Computed values

crystal  space group  case  theory  remark  ¹⁷O HFC principal value A_ii (lowest in magnitude) [MHz]  ¹⁷O principal hyperfine coupling constant (middle by magnitude) [MHz]  largest-magnitude principal value of the ¹⁷O hyperfine tensor [MHz]  core correction A_1c to the ¹⁷O Fermi-contact hyperfine coupling [MHz]
monoclinic ZrO2  P21/c  Li on Zr's site, charge -2, spin 1/2, about C1 symmetry, nucleus: O with 2 Zr at 1.96 to 1.99 Å and 1 Li at 2.15 Å, 2.82 Å from the atom with the most spin  HSE06 hybrid DFT  this charge is never the stable one  0.09  0.19  -9.32  2.41
rock-salt magnesium monoxide  -  B–Ti complex (B_Mg–Ti_Mg), charge +1, spin 1, about C1 symmetry, nucleus: O with 1 B at 1.39 Å, 3 Mg at 2.11 to 2.26 Å and 1 Ti at 2.25 Å, 2.25 Å from the atom with the most spin  HSE06 hybrid DFT  -  -1.68  -3.50  -4.31  0.34
h-boron nitride  -  O–vacancy complex (O_N–V_B), at the measured lattice, charge -1, spin 1/2, about C2v symmetry, nucleus: O with 2 B at 1.36 to 1.37 Å, part of the defect, 2.71 Å from the atom with the most spin  HSE06 hybrid DFT  -  6.41  6.51  7.26  0.00
β-gallium sesquioxide  C2/m  Mg–Mg complex (Mg_Ga–Mg_Ga), charge +1, spin 3/2, on the Ga site with 6 O at a mean 2.00 Å and the Ga site with 6 O at a mean 2.00 Å, about C1 symmetry, nucleus: O with 2 Ga at 1.90 Å and 1 Mg at 2.11 Å, 4.93 Å from the atom with the most spin  HSE06 hybrid DFT  -  11.2  11.5  -90.3  29.1
α-quartz silicon(IV) oxide  -  C–Na complex (C_Si–Naᵢ), charge 0, spin 1/2, about C1 symmetry, nucleus: O with 1 C at 1.32 Å and 1 Si at 1.61 Å, 1.32 Å from the atom with the most spin  HSE06 hybrid DFT  -  -68.8  -69.5  -114  9.23
ordered Hf₀.₅Zr₀.₅O₂  Pc  C–W complex (C_O–W_Hf), polar orthorhombic phase, Hf and Zr in alternate (001) planes, charge +1, spin 1/2, on the O site with 2 Hf and 1 Zr at a mean 2.11 Å, about C1 symmetry, nucleus: O with 1 Hf at 2.14 Å, 2 Zr at 2.17 to 2.30 Å, 1 W at 2.18 Å and 1 O at 2.44 Å, 2.59 Å from the atom with the most spin  HSE06 hybrid DFT  this charge is never the stable one  -20.5  -21.0  -53.9  8.37
tetragonal strontium titanium trioxide  -  Ir atom occupying a Ti lattice site (Ir_Ti), charge +2, spin 3/2, about C1 symmetry, nucleus: O with 1 Ir at 1.92 Å, 1 Ti at 2.06 Å and 2 Sr at 2.69 to 2.72 Å, 1.92 Å from the atom with the most spin  HSE06 hybrid DFT  some of the distortion may be the host's own  6.31  -9.23  -9.47  7.86
monoclinic hafnium(IV) oxide  -  Rh interstitial (Rhᵢ), charge +2, spin 1/2, about Ci symmetry, nucleus: O with 3 Hf at 2.04 to 2.12 Å, 4.99 Å from the atom with the most spin, mean of 2 alike  HSE06 hybrid DFT  -  -0.33  -0.35  -2.11  0.38
rutile germanium(IV) oxide  P4₂/mnm  Al–Al complex (Al_Ge–Al_Ge), charge 0, spin 1, about Cs symmetry, nucleus: O with 1 Al at 1.98 Å and 2 Ge at 1.98 to 2.04 Å, 2.86 Å from the atom with the most spin  HSE06 hybrid DFT  -  34.4  35.7  -152  53.4
alpha-aluminum(III) oxide  -  Y–Y complex (Y_Al–Y_Al), charge -1, spin 1/2, about C1 symmetry, nucleus: O with 4 Al at 1.91 to 2.06 Å, 3.05 Å from the atom with the most spin  HSE06 hybrid DFT  -  -21.3  -21.5  -23.7  -0.05
cubic Y2O3  Ia-3  N on O's site next to N on O's site, charge +2, spin 1, about C2 symmetry, nucleus: O with 4 Y at 2.22 to 2.35 Å, 3.03 Å from the atom with the most spin, mean of 2 alike  HSE06 hybrid DFT  -  0.38  0.78  0.88  -0.15
zincite (zinc monoxide)  -  Ru atom occupying a Zn lattice site (Ru_Zn), charge 0, spin 2, about Cs symmetry, nucleus: O with 3 Zn at 1.95 to 1.98 Å and 1 Ru at 2.08 Å, 2.08 Å from the atom with the most spin, mean of 2 alike  HSE06 hybrid DFT  -  -10.6  -12.7  -14.8  5.04
zircon-type ZrSiO₄  -  Al–vacancy complex (Al_Si–V_O), charge +2, spin 1/2, about C1 symmetry, nucleus: O with 1 Si at 1.62 Å and 2 Zr at 2.14 to 2.28 Å, 2.61 Å from the atom with the most spin  HSE06 hybrid DFT  -  -5.03  -5.20  -21.6  4.17
bixbyite diindium trioxide  Ia3̄  Tc atom occupying an In lattice site (Tc_In), charge +1, spin 3/2, on the In site with 6 O at a mean 2.18 Å, about S6 symmetry, nucleus: O with 4 In at 2.12 to 2.23 Å, 4.08 Å from the atom with the most spin, mean of 6 alike  HSE06 hybrid DFT  -  -1.24  -1.82  -2.48  0.39
HfSiO4  I41/amd  Al on Si's site next to P on Si's site, charge -1, spin 1/2, about C1 symmetry, nucleus: O with 1 P at 1.69 Å and 2 Hf at 2.11 to 2.17 Å, 1.69 Å from the atom with the most spin  HSE06 hybrid DFT  this charge is never the stable one  -123  -125  -206  20.4
rutile (titanium(IV) oxide)  -  Co atom occupying a Ti lattice site (Co_Ti), charge -2, spin 3/2, about D2h symmetry, nucleus: O with 3 Ti at 1.95 to 1.97 Å, 4.53 Å from the atom with the most spin, mean of 2 alike  HSE06 hybrid DFT  -  -0.04  0.05  -0.54  -0.01
rutile tin(IV) oxide  -  Al–Ta complex (Al_Sn–Ta_Sn), charge +1, spin 1/2, about Cs symmetry, nucleus: O with 1 Al at 1.93 Å and 2 Sn at 2.10 Å, 2.7 Å from the atom with the most spin, mean of 2 alike  HSE06 hybrid DFT  -  0.68  0.80  -22.7  6.46